| compound | symmetry | case | theory | remark | theoretical VBM–CBM gap [eV] |
|---|---|---|---|---|---|
| Ca₂AuO₂Cl | R-3m, #166 | - | HSE06 hybrid DFT | - | 4.04 |
| Li₂V₂Os₂SnPb | P-4m2, #115 | - | M08-SO | - | 3.10 |
| GaB2P3 | Imm2 | (100) surface, 8.4 Å film | HISS | - | 1.79 |
| CuAg₃Cd₂Si₂S₄Te₄ | C2, #5 | - | M08-SO | - | 2.72 |
| silver cobalt fluoride AgCoF₄ | Cmmm, #65 | (010) slab, 7.2 Å film | HSE06 hybrid DFT | not the ground state | 2.79 |
| SrS3 | - | (100) film, about 13 Å thick | vdW-DF-cx | - | 1.24 |
| HgZnSTe | Cm, #8 | - | HSE06 hybrid DFT | - | 0.75 |
| CaY₂Cu intermetallic | P4/mmm, #123 | - | HSE06 hybrid DFT | - | 0.00 |
| palladium zinc silicide Pd₂ZnSi₂ | C2/m, #12 | - | optB88-vdW | - | 0.00 |
| Pt₂Al₃ intermetallic | P-3m1, #164 | (11-20) slab, 8.4 Å film | r2SCAN meta-GGA | - | 0.00 |
| CuSbSe | Pmn2₁, #31 | (100) slab, 9.6 Å film | v2-sregTM | - | 0.00 |
| FePt₂Zn intermetallic | P4/mmm, #123 | (110) slab, 9.8 Å film | HSE06 hybrid DFT | - | 0.00 |
| Zr₂ZnAl intermetallic | - | (100) surface slab, about 11 Å thick ({110} on the underlying tetragonal axes) | HSE12s | - | 0.00 |
| Cu₃Au₃In₂ intermetallic | Pmmm, #47 | - | BLYP | - | 0.00 |
| Au₄Cu intermetallic | I4/m, #87 | (100) slab, 6.4 Å film | HSE06 hybrid DFT | - | 0.00 |
| TaRu₃Al₂ intermetallic | P4/mmm, #123 | (110) slab, 6.5 Å film | PBEsol+DMFT | - | 0.00 |